DFT results

When Ni(111) under 3% of biaxial compression is calculated with RPBE, the d-band centre of top-layer Ni relative to the Fermi level is -1.49 eV.